First-principles data

At the r2SCAN on HSE06 geometries level, Fe on Ga's site next to Sn on Ga's site in beta-Ga2O3 (C2/m) (charge +1, spin 5/2, on the Ga site with 6 O at a mean 2.00 Å and the Ga site with 6 O at a mean 2.00 Å, about C1 symmetry, nucleus: O with 2 Ga at 1.84 Å and 1 Fe at 1.93 Å, 1.93 Å from the atom with the most spin) shows a quadrupole coupling eQVzz/h of ¹⁷O of 5.44 MHz and a net spin on the atom (in its Voronoi cell) of 0.143 electrons.
According to HSE06 on r2SCAN geometries, an In atom (neighbours O at 2.06, 2.06, 2.07 and 2.07 Å; nearest metal Zn at 3.03 Å; 2.27 Å from the defect) at an O vacancy (charge +1; the missing O was bonded to 2 In and 2 Zn; nearest metals Zn at 2.1 Å, In at 2.1 Å, Zn at 2.2 Å, In at 2.3 Å and Ga at 3.7 Å) in amorphous InGaZnO_x (In/Ga/Zn molar ratio 5/1/6) (remark: not checked against measurements; a learned potential made the glass; the structure isn't a minimum in HSE06; it may ionize in a larger cell; this method's Ga and In couplings were 30 to 70% too small in two measured radicals; the isotropic part lacks core polarization; this form is never the stable one in HSE06) has an isotropic ¹¹⁵In hyperfine coupling of 319 MHz, a principal ¹¹⁵In hyperfine value (smallest in size) of 308 MHz, a principal ¹¹⁵In hyperfine value (middle in size) of 310 MHz and a principal ¹¹⁵In hyperfine value (largest in size) of 339 MHz.
At the binary-encounter-Bethe (BEB) theory on G0W0 levels//ωB97X-D3(BJ) level, gaseous GaCl3(AsH3) (name: (arsine)trichlorogallium) (remark: this method missed its lab check) shows a peak total electron-impact ionization cross section of 17.9 Å².
According to harmonic transition-state theory on rev-vdW-DF2, the reaction IrCp(CO)2* + O* → Ir(CO)2* + cyclo[CH(O)CHCHCHCH]* on Ir(111) precovered with 5.0 O per nm² (1.61 nm² surface supercell) (remark: this method missed its lab check on clean surfaces' barriers; an adsorbate's ring lies on the surface, and has nearly left its metal; the barrier may be too low, as DFT didn't follow the whole path; DFT didn't follow the whole path; may be too fast, as any rise to the separated fragments isn't counted) has a log10 of the forward rate constant in s⁻¹ (200 °C, per site at unit coverages) of -0.9, a log10 of the forward rate constant in s⁻¹ (300 °C, per site at unit coverages) of 1.7 and a log10 of the forward rate constant in s⁻¹ (400 °C, per site at unit coverages) of 3.5.